Simulation summary

| Crystal | Symmetry | System | experiment | Functional | Remark | Result |
|---|---|---|---|---|---|---|
| Re₂Se₃Te | P3̄m1 | - | - | optB88-vdW | - | electronic DOS in a window of about ±0.4 eV centered on the Fermi energy 0.890 states/eV per atom |
| rocksalt indium phosphide | Fm3̄m | - | InP (zinc blende, F-43m): band gap 1.34 eV (300 K) | MS2 | - | theoretical electronic band gap 0.00 eV |
| rocksalt tin monophosphide | Fm3̄m | - | - | optB86b-vdW | - | atomic volume 21.6 A^3/atom |
| Mg2SnGeN4 | Pc | -0.75% biaxial strain in the (100) plane | - | PBE | - | directionally averaged hole effective mass (harmonic mean) 0.592 m_e; energy relative to the unstrained structure 1.396 meV/atom; average of the two in-plane principal stresses (tension taken as positive) -2.152 GPa |
| LiAgO | P6₃/mmc | - | - | optB88-vdW | - | atomic volume 11.7 A^3/atom |
| PdWGe₂ | P2₁ | - | - | PET-OMat-S (machine-learned potential) | - | shear modulus (VRH average) 59.59 GPa; VRH Young's modulus 158.1 GPa |
| InMgTe₂I | P2/m | in the MgInSe₂I lattice | - | PBE+D3(BJ) | - | theoretical electronic band gap 0.00 eV |
| CdZn3O4 | Cm | at 8 GPa | - | PBE | - | atomic volume 12.7 A^3/atom |
| Mo₂S₃Se | P3m1 | sheared by +1.2% between the [112̄0] and [0001] axes | - | PBE+D3(BJ) | without LO-TO splitting | highest optical phonon frequency at Γ 462 1/cm |
| AlGa₄InP₆ | P3m1 | - | - | r2SCANh | - | theoretical electronic band gap 1.92 eV |
| Co₄Fe | C2/m | under uniaxial strain of +2% in the [100] direction | - | PBEsol | - | theoretical electronic band gap 0.00 eV |
| ScLuCaTe₂Se₂ | P2/m | - | - | HSE06 | - | theoretical direct band gap 1.308 eV |